[r2SCAN+U] SrCu2O3 (I41/amd): density = 5.42 g/cm³, energy above competing phases = 80 meV/atom
[r2SCAN+rVV10] FeIn2Se3S (P1): net moment = 0.0 μB/atom
[DFT-r2SCAN] YZn2 (011) (Imma): work function = 3.3 eV
[DFT-r2SCAN] SrCa2Fe2O5Cl2 (I4/mmm): density = 4.10 g/cm³, energy above competing phases = -2 meV/atom, cohesive energy = 5.21 eV/atom
[r2SCAN+rVV10] NbNi2As3 (Pmc21): energy of formation = -0.5 eV/atom
[DFT-HSE06] K4AgTeS2 (C2): theoretical least direct gap = 2.76 eV, theoretical band gap with spin-orbit coupling = 2.57 eV
[r2SCAN+rVV10] Ag12Au3Te6SBr (R3): bulk modulus = 48 GPa
[DFT-r2SCAN] Al2O3 (001) (C2/m): ionization energy = 7.8 eV
[r2SCAN+DMFT at 600 K with a fixed double counting, paramagnetic] YTi4Mn2 (I4/mmm), double counting: fixed, bands: r2scan, kelvin: 600: paramagnet's gap by DMFT = 0.0 eV, mass enhancement by DMFT = 1.47, electronic heat capacity coefficient γ by DMFT, per formula unit = 32.5 mJ/(mol K²), paramagnet's largest lasting local moment along one axis by DMFT = 0.85 μB, largest instantaneous local moment along one axis by DMFT = 2.21 μB
[DFT-r2SCAN] L12 Ni3Ge: shear modulus = 99 GPa, Young's modulus = 257 GPa
[DFT-r2SCAN] Cu2RuO4 (Imm2): volume = 11 Å³/atom
[r2SCAN linear response, Monte Carlo] CuNi4O5 (C2/m): Néel temperature by linear response = 376 K
[DFT-r2SCAN] LiIn2Si2N5 (P21): net moment = 0.0 μB/atom
[DFT-r2SCAN] Zr3Ti2Fe2Pd4Sn5 (P42/nmc): shear modulus = 60 GPa, Young's modulus = 156 GPa
[DFT-r2SCAN] Ca3DyAlTi3O12 (31-1) (Pc): surface energy = 1.4 J/m2
[DFT-r2SCAN] YRh6H12 (R-3): shear modulus = 32 GPa, Young's modulus = 89 GPa
[DFT-r2SCAN] CuSiO (C2): density = 4.67 g/cm³, energy above competing phases = 91 meV/atom, cohesive energy = 5.25 eV/atom, states at Fermi level = 0.14 per eV per atom
[DFT-r2SCAN] BaAlO2(O2) (P-3m1) (remark: the magnetic order is undecided): net moment = 0.2 μB/atom
[r2SCAN+rVV10] Sb2SiS6 (P-31c): net moment = 0.0 μB/atom
[DFT-r2SCAN] IrB (20-21) (P-6m2): surface energy = 2.1 J/m2
[r2SCAN+rVV10] SnTeO4 (Pna21): energy of formation = -1.4 eV/atom
[r2SCAN+rVV10] PdC (F-43m): energy of formation = 1.2 eV/atom
[DFT-r2SCAN] Li3Nb3Mo4B20 (Imm2): mean linear thermal expansion at 300 K in the full quasi-harmonic approximation by r2SCAN = 5.6 10⁻⁶/K, share of the positive part of the expansion at 300 K that modes with a negative Grüneisen parameter cancel, by r2SCAN = 0.00 %
[DFT-r2SCAN] CaCSbF (Pm): energy of formation = -1.8 eV/atom
[DFT-r2SCAN] Co2AsP (P21/m): energy of formation = -0.3 eV/atom
[spin-polarised G₀W₀@HSE06 (with PBEsol+U's spin-orbit coupling added)] Mg5VO6 (C2/m), start: HSE06: band gap by G0W0 from HSE06 with spin-orbit coupling = 4.42 eV, splitting of the conduction edge between the spins by G0W0 from HSE06 with spin-orbit coupling = 0.00 eV, margin from the conduction edge up to the lowest empty d level by G0W0 from HSE06 with spin-orbit coupling = 1.82 eV
[DFT-r2SCAN] Sr2NdOsO6 (C2/m): energy of formation = -2.7 eV/atom
[DFT-r2SCAN] CoAlB3O7(OH) (Fmm2): bulk modulus = 253 GPa
[LDA against the same structure relaxed again] SiO2 (I-42d), compare: structure: energy in LDA above the lower structure in its try's report = 366 meV per atom
[DFT-r2SCAN] Cr2Ga3Si (P2): energy of formation = -0.1 eV/atom
[r2SCAN+rVV10] HfP2Se6 (C2): net moment = 0.0 μB/atom
[DFT-r2SCAN] Re2FeB6 (P63/mmc): gain of a spin spiral over the lowest collinear order = 0.0 meV per magnetic atom, twist of the spin spiral = 0 ° per nm, angle from collinear of the spiral's nearest spins that turn = 0.00 °